Relaxed structures from a DFT study of Bi on Si's site next to In on Si's site in Si (Fd-3m)

They can include metastable forms, forms that only their symmetry keeps from distorting, and reference structures, such as a clean host or a free molecule. Many lattices were held, and may come from another functional. Learned potentials proposed many of the starting structures, and made any amorphous part.

A supercell with the defect (1 In and 511 Si atoms, charge -1), relaxed in r2SCAN:
512
Lattice="21.7769 0 0 0 0 21.777 0 -21.777 0" pbc="T T T"
Si 0.681 -21.096 0.681
Si 6.123 -21.097 0.679
Si 11.569 -21.097 0.681
Si 17.013 -21.096 0.681
Si 3.402 -18.375 0.681
Si 8.847 -18.374 0.68
Si 14.291 -18.374 0.681
Si 19.736 -18.374 0.68
Si 0.68 -15.652 0.681
Si 6.125 -15.652 0.681
Si 11.569 -15.652 0.68
Si 17.013 -15.652 0.681
Si 3.403 -12.93 0.681
Si 8.847 -12.93 0.681
Si 14.292 -12.929 0.679
Si 19.735 -12.93 0.681
Si 0.68 -10.208 0.681
Si 6.125 -10.208 0.681
Si 11.569 -10.208 0.681
Si 17.012 -10.209 0.679
Si 3.403 -7.486 0.681
Si 8.847 -7.486 0.681
Si 14.291 -7.486 0.681
Si 19.735 -7.486 0.68
Si 0.681 -4.764 0.68
Si 6.125 -4.764 0.681
Si 11.569 -4.764 0.68
Si 17.013 -4.764 0.681
Si 3.404 -2.041 0.679
Si 8.847 -2.042 0.681
Si 14.291 -2.042 0.681
Si 19.735 -2.042 0.681
Si 4.764 -19.736 2.041
Si 10.207 -19.735 2.041
Si 15.652 -19.735 2.042
Si 21.096 -19.735 2.042
Si 2.041 -17.013 2.042
Si 7.486 -17.013 2.042
Si 12.93 -17.012 2.041
Si 18.374 -17.014 2.042
Si 4.764 -14.291 2.042
Si 10.208 -14.291 2.041
Si 15.651 -14.288 2.038
Si 21.096 -14.291 2.042
Si 2.042 -11.569 2.042
Si 7.486 -11.569 2.042
Si 12.93 -11.569 2.041
Si 18.374 -11.569 2.041
Si 15.653 -8.85 2.038
Si 4.764 -8.847 2.042
Si 10.208 -8.847 2.042
Si 21.096 -8.847 2.042
Si 2.042 -6.125 2.041
Si 7.486 -6.125 2.042
Si 12.93 -6.124 2.042
Si 18.375 -6.126 2.041
Si 4.764 -3.402 2.041
Si 10.209 -3.403 2.042
Si 15.652 -3.403 2.042
Si 21.097 -3.403 2.041
Si 2.045 -0.681 2.038
Si 7.483 -0.68 2.038
Si 12.93 -0.68 2.042
Si 18.374 -0.681 2.042
Si 3.402 -21.096 3.402
Si 8.839 -21.097 3.395
Si 14.291 -21.097 3.404
Si 19.736 -21.096 3.404
Si 0.68 -18.374 3.403
Si 6.124 -18.374 3.403
Si 11.569 -18.375 3.402
Si 17.013 -18.374 3.404
Si 3.402 -15.652 3.403
Si 8.847 -15.652 3.403
Si 19.735 -15.653 3.403
Si 14.291 -15.645 3.395
Si 0.68 -12.93 3.403
Si 6.125 -12.93 3.403
Si 11.569 -12.93 3.403
Si 17.013 -12.93 3.402
Si 3.403 -10.208 3.403
Si 8.847 -10.208 3.403
Si 14.291 -10.208 3.402
Si 19.735 -10.208 3.403
Si 0.68 -7.486 3.403
Si 6.125 -7.486 3.403
Si 11.569 -7.486 3.403
Si 17.013 -7.493 3.395
Si 3.403 -4.764 3.403
Si 8.847 -4.764 3.403
Si 14.291 -4.764 3.403
Si 19.735 -4.764 3.402
Si 0.688 -2.042 3.395
Si 6.125 -2.042 3.402
Si 11.568 -2.042 3.403
Si 17.013 -2.042 3.404
Si 15.653 -6.138 4.75
Si 10.194 -0.679 4.75
Si 2.041 -19.735 4.764
Si 7.485 -19.735 4.763
Si 12.929 -19.734 4.763
Si 18.37 -19.74 4.768
Si 4.764 -17.013 4.764
Si 10.208 -17.013 4.764
Si 15.651 -17 4.75
Si 21.095 -17.015 4.765
Si 2.041 -14.291 4.764
Si 7.486 -14.291 4.764
Si 12.93 -14.29 4.763
Si 18.374 -14.291 4.764
Si 4.764 -11.569 4.764
Si 10.208 -11.569 4.763
Si 15.652 -11.569 4.763
Si 21.097 -11.569 4.763
Si 2.042 -8.847 4.764
Si 7.486 -8.847 4.764
Si 12.93 -8.847 4.764
Si 18.375 -8.848 4.763
Si 4.764 -6.125 4.763
Si 10.209 -6.123 4.765
Si 21.096 -6.125 4.764
Si 2.042 -3.403 4.763
Si 7.486 -3.403 4.764
Si 12.934 -3.399 4.767
Si 18.376 -3.404 4.763
Si 4.764 -0.68 4.763
Si 15.652 -0.681 4.766
Si 21.11 -0.682 4.75
Si 0.679 -21.096 6.125
Si 6.125 -21.097 6.125
Si 11.547 -21.1 6.103
Si 17.01 -21.1 6.133
Si 3.403 -18.374 6.124
Si 8.846 -18.375 6.125
Si 14.295 -18.354 6.104
Si 19.733 -18.377 6.127
Si 0.68 -15.653 6.125
Si 6.124 -15.652 6.125
Si 11.569 -15.651 6.125
Si 17.013 -15.653 6.125
Si 3.402 -12.93 6.125
Si 8.847 -12.93 6.125
Si 14.291 -12.93 6.125
Si 19.736 -12.93 6.125
Si 0.681 -10.208 6.125
Si 6.125 -10.208 6.125
Si 11.569 -10.208 6.124
Si 17.013 -10.208 6.125
Si 3.403 -7.486 6.125
Si 8.847 -7.486 6.125
Si 14.291 -7.485 6.124
Si 19.735 -7.487 6.125
Si 0.681 -4.764 6.125
Si 6.124 -4.764 6.124
Si 11.571 -4.762 6.127
Si 17.009 -4.785 6.103
Si 3.402 -2.042 6.125
Si 8.847 -2.042 6.124
Si 14.293 -2.039 6.132
Si 19.756 -2.038 6.104
Si 4.764 -19.735 7.486
Si 10.207 -19.734 7.484
Si 15.636 -19.71 7.461
Si 21.092 -19.74 7.49
Si 2.041 -17.014 7.486
Si 7.485 -17.012 7.485
Si 12.929 -17.012 7.484
Si 18.37 -17.018 7.49
Si 4.764 -14.291 7.486
Si 10.207 -14.29 7.485
Si 15.652 -14.292 7.486
Si 21.096 -14.291 7.486
Si 2.042 -11.569 7.486
Si 7.486 -11.569 7.486
Si 12.93 -11.569 7.486
Si 18.374 -11.569 7.486
Si 4.764 -8.847 7.486
Si 10.209 -8.847 7.486
Si 15.652 -8.846 7.486
Si 21.097 -8.847 7.485
Si 2.042 -6.126 7.485
Si 7.486 -6.124 7.486
Si 12.934 -6.121 7.49
Si 18.376 -6.126 7.484
Si 4.764 -3.403 7.486
Si 10.212 -3.399 7.489
Si 15.668 -3.429 7.459
Si 21.097 -3.404 7.484
Si 2.041 -0.681 7.486
Si 7.486 -0.68 7.486
Si 12.904 -0.665 7.459
Si 18.399 -0.697 7.461
Si 3.402 -21.096 8.847
Si 8.848 -21.097 8.847
Si 14.201 -21.008 8.758
Si 0.679 -18.374 8.847
Si 6.125 -18.374 8.847
Si 3.402 -15.652 8.847
Si 14.291 -15.653 8.847
Si 19.736 -15.653 8.847
Si 8.839 -15.645 8.847
Si 0.681 -12.93 8.847
Si 6.123 -12.929 8.848
Si 11.569 -12.93 8.847
Si 17.013 -12.931 8.847
Si 3.404 -10.209 8.848
Si 8.846 -10.208 8.847
Si 14.291 -10.208 8.847
Si 19.735 -10.208 8.847
Si 0.688 -7.493 8.847
Si 6.125 -7.486 8.847
Si 11.568 -7.485 8.847
Si 17.013 -7.485 8.847
Si 3.403 -4.764 8.847
Si 8.847 -4.764 8.847
Si 14.294 -4.757 8.849
Si 17.102 -2.132 8.758
Si 0.679 -2.042 8.847
Si 6.125 -2.042 8.847
Si 11.576 -2.039 8.849
Si 19.727 -21.1 8.85
Si 11.547 -18.353 8.851
Si 17.01 -18.382 8.85
Si 19.757 -4.785 8.851
Si 2.041 -19.735 10.208
Si 7.486 -19.735 10.208
Si 12.904 -19.709 10.192
Si 18.399 -19.71 10.224
Si 4.764 -17.013 10.208
Si 10.194 -16.999 10.207
Si 15.652 -17.015 10.208
Si 21.11 -17 10.21
Si 2.045 -14.288 10.209
Si 7.483 -14.288 10.207
Si 12.93 -14.292 10.208
Si 18.374 -14.292 10.208
Si 4.764 -11.569 10.208
Si 10.208 -11.569 10.208
Si 15.652 -11.569 10.208
Si 21.097 -11.569 10.208
Si 2.045 -8.85 10.207
Si 7.483 -8.85 10.209
Si 12.93 -8.846 10.208
Si 18.374 -8.846 10.208
Si 4.764 -6.125 10.208
Si 10.195 -6.138 10.209
Si 15.652 -6.123 10.208
Si 21.11 -6.138 10.207
Si 2.041 -3.403 10.208
Si 7.486 -3.403 10.208
Si 12.905 -3.428 10.223
Si 18.401 -3.429 10.192
Si 4.764 -0.68 10.208
Si 10.21 -0.68 10.208
In 15.652 -0.68 10.208
Si 21.094 -0.681 10.208
Si 0.679 -21.097 11.569
Si 6.125 -21.096 11.569
Si 11.576 -21.099 11.566
Si 3.402 -18.374 11.569
Si 8.847 -18.374 11.569
Si 14.294 -18.382 11.567
Si 19.756 -18.354 11.565
Si 6.125 -15.652 11.569
Si 11.568 -15.653 11.569
Si 17.013 -15.653 11.569
Si 0.688 -15.645 11.569
Si 3.404 -12.929 11.568
Si 8.847 -12.93 11.569
Si 14.291 -12.93 11.569
Si 19.735 -12.93 11.569
Si 0.681 -10.208 11.569
Si 6.123 -10.209 11.568
Si 11.569 -10.208 11.569
Si 17.013 -10.208 11.569
Si 3.402 -7.486 11.569
Si 8.84 -7.493 11.569
Si 14.291 -7.485 11.569
Si 19.736 -7.485 11.569
Si 0.68 -4.764 11.569
Si 6.125 -4.764 11.569
Si 11.548 -4.784 11.564
Si 17.011 -4.757 11.566
Si 3.402 -2.042 11.569
Si 8.848 -2.041 11.569
Si 19.728 -2.039 11.567
Si 17.102 -21.007 11.66
Si 14.201 -2.131 11.659
Si 4.764 -19.735 12.93
Si 10.212 -19.739 12.926
Si 21.097 -19.734 12.932
Si 2.042 -17.012 12.93
Si 7.486 -17.014 12.93
Si 12.934 -17.017 12.926
Si 18.376 -17.012 12.932
Si 4.764 -14.291 12.93
Si 10.209 -14.291 12.93
Si 15.652 -14.292 12.93
Si 21.097 -14.29 12.93
Si 2.042 -11.569 12.93
Si 7.486 -11.569 12.93
Si 12.93 -11.569 12.93
Si 18.374 -11.569 12.93
Si 4.764 -8.847 12.93
Si 10.207 -8.847 12.93
Si 15.652 -8.846 12.93
Si 21.096 -8.847 12.93
Si 2.042 -6.124 12.93
Si 7.485 -6.125 12.93
Si 12.929 -6.125 12.931
Si 18.371 -6.121 12.926
Si 4.764 -3.403 12.93
Si 10.208 -3.404 12.931
Si 21.093 -3.399 12.926
Si 2.041 -0.68 12.93
Si 7.486 -0.681 12.93
Si 15.668 -19.709 12.956
Si 15.638 -3.428 12.955
Si 12.905 -0.695 12.955
Si 18.401 -0.665 12.956
Si 3.403 -21.097 14.291
Si 8.847 -21.096 14.292
Si 14.294 -21.099 14.284
Si 19.757 -21.101 14.313
Si 0.681 -18.375 14.291
Si 6.124 -18.374 14.292
Si 11.571 -18.376 14.289
Si 17.009 -18.353 14.313
Si 3.403 -15.652 14.291
Si 8.847 -15.653 14.291
Si 14.291 -15.653 14.292
Si 19.735 -15.651 14.291
Si 0.681 -12.93 14.291
Si 6.125 -12.93 14.291
Si 11.569 -12.93 14.292
Si 17.013 -12.93 14.291
Si 3.403 -10.208 14.291
Si 8.847 -10.208 14.291
Si 14.291 -10.208 14.291
Si 19.736 -10.208 14.292
Si 0.68 -7.486 14.291
Si 6.124 -7.486 14.291
Si 11.569 -7.486 14.291
Si 17.014 -7.485 14.292
Si 3.403 -4.764 14.292
Si 8.846 -4.763 14.291
Si 14.296 -4.784 14.312
Si 19.734 -4.762 14.289
Si 0.68 -2.042 14.292
Si 6.125 -2.042 14.291
Si 11.548 -2.037 14.312
Si 17.011 -2.039 14.284
Si 12.934 -19.739 15.648
Si 18.371 -3.399 15.648
Si 2.042 -19.735 15.653
Si 7.486 -19.735 15.652
Si 18.376 -19.734 15.653
Si 4.764 -17.013 15.652
Si 10.209 -17.014 15.651
Si 15.654 -16.999 15.666
Si 21.096 -17.013 15.652
Si 2.042 -14.291 15.652
Si 7.486 -14.291 15.652
Si 12.93 -14.291 15.652
Si 18.375 -14.29 15.653
Si 4.764 -11.569 15.652
Si 10.208 -11.569 15.652
Si 15.652 -11.569 15.652
Si 21.097 -11.569 15.652
Si 2.042 -8.847 15.652
Si 7.486 -8.847 15.652
Si 12.93 -8.847 15.653
Si 18.374 -8.847 15.652
Si 4.764 -6.125 15.652
Si 10.208 -6.124 15.652
Si 15.651 -6.138 15.665
Si 21.095 -6.123 15.651
Si 2.042 -3.403 15.652
Si 7.485 -3.403 15.653
Si 12.929 -3.404 15.652
Si 4.764 -0.68 15.652
Si 10.195 -0.682 15.665
Si 15.652 -0.68 15.65
Si 21.11 -0.679 15.666
Si 0.688 -21.097 17.021
Si 6.125 -21.097 17.014
Si 11.568 -21.096 17.013
Si 17.013 -21.097 17.012
Si 3.403 -18.374 17.013
Si 8.847 -18.374 17.013
Si 14.291 -18.374 17.013
Si 19.735 -18.375 17.014
Si 0.68 -15.652 17.013
Si 6.125 -15.652 17.013
Si 11.569 -15.653 17.013
Si 17.013 -15.645 17.021
Si 3.403 -12.93 17.013
Si 8.847 -12.93 17.013
Si 14.291 -12.93 17.014
Si 19.735 -12.93 17.013
Si 0.68 -10.208 17.013
Si 6.125 -10.208 17.013
Si 11.569 -10.208 17.013
Si 17.013 -10.208 17.014
Si 3.402 -7.486 17.013
Si 8.847 -7.486 17.013
Si 14.291 -7.493 17.02
Si 19.735 -7.486 17.013
Si 0.68 -4.764 17.013
Si 6.124 -4.764 17.013
Si 11.569 -4.763 17.014
Si 17.013 -4.764 17.013
Si 3.402 -2.042 17.014
Si 8.84 -2.041 17.02
Si 14.291 -2.041 17.012
Si 19.736 -2.042 17.013
Si 4.764 -19.736 18.374
Si 10.209 -19.735 18.374
Si 15.652 -19.735 18.374
Si 21.097 -19.735 18.375
Si 2.042 -17.013 18.374
Si 7.486 -17.013 18.374
Si 12.93 -17.014 18.374
Si 18.375 -17.012 18.375
Si 4.764 -14.291 18.374
Si 10.208 -14.291 18.374
Si 15.653 -14.288 18.378
Si 21.096 -14.291 18.374
Si 2.042 -11.569 18.374
Si 7.486 -11.569 18.374
Si 12.93 -11.569 18.374
Si 18.374 -11.569 18.374
Si 15.652 -8.85 18.378
Si 4.764 -8.847 18.374
Si 10.208 -8.847 18.374
Si 21.096 -8.847 18.374
Si 2.042 -6.125 18.374
Si 7.486 -6.125 18.374
Si 12.93 -6.125 18.375
Si 18.374 -6.124 18.374
Si 4.764 -3.402 18.374
Si 10.207 -3.403 18.375
Si 15.652 -3.403 18.374
Si 21.096 -3.403 18.374
Si 2.045 -0.68 18.378
Si 7.483 -0.681 18.378
Si 12.93 -0.681 18.374
Si 18.374 -0.68 18.374
Si 3.404 -21.097 19.737
Si 8.846 -21.097 19.735
Si 14.291 -21.096 19.735
Si 19.735 -21.097 19.735
Si 0.681 -18.374 19.736
Si 6.125 -18.375 19.735
Si 11.569 -18.374 19.736
Si 17.013 -18.374 19.735
Si 3.403 -15.652 19.735
Si 8.847 -15.652 19.735
Si 14.291 -15.652 19.735
Si 19.735 -15.652 19.736
Si 0.68 -12.93 19.735
Si 6.125 -12.93 19.735
Si 11.569 -12.93 19.735
Si 17.012 -12.929 19.737
Si 3.403 -10.208 19.735
Si 8.847 -10.208 19.735
Si 14.292 -10.209 19.737
Si 19.735 -10.208 19.735
Si 0.68 -7.486 19.735
Si 6.125 -7.486 19.735
Si 11.569 -7.486 19.736
Si 17.013 -7.486 19.735
Si 3.403 -4.764 19.735
Si 8.847 -4.764 19.736
Si 14.291 -4.764 19.735
Si 19.736 -4.764 19.736
Si 0.681 -2.042 19.735
Si 6.123 -2.041 19.737
Si 11.569 -2.042 19.735
Si 17.013 -2.042 19.735
Si 2.042 -19.736 21.096
Si 7.486 -19.736 21.097
Si 12.93 -19.735 21.096
Si 18.374 -19.735 21.096
Si 4.764 -17.013 21.096
Si 10.208 -17.013 21.096
Si 15.652 -17.013 21.096
Si 21.097 -17.013 21.096
Si 2.042 -14.291 21.096
Si 7.486 -14.291 21.096
Si 12.93 -14.291 21.097
Si 18.374 -14.291 21.096
Si 4.764 -11.569 21.096
Si 10.208 -11.569 21.096
Si 15.652 -11.569 21.096
Si 21.096 -11.569 21.096
Si 2.042 -8.847 21.096
Si 7.486 -8.847 21.096
Si 12.93 -8.847 21.096
Si 18.374 -8.847 21.097
Si 4.764 -6.125 21.096
Si 10.208 -6.125 21.096
Si 15.652 -6.125 21.096
Si 21.097 -6.125 21.096
Si 2.042 -3.402 21.097
Si 7.486 -3.402 21.096
Si 12.93 -3.403 21.096
Si 18.374 -3.403 21.096
Si 4.764 -0.681 21.096
Si 10.208 -0.68 21.096
Si 15.652 -0.68 21.096
Si 21.097 -0.68 21.096
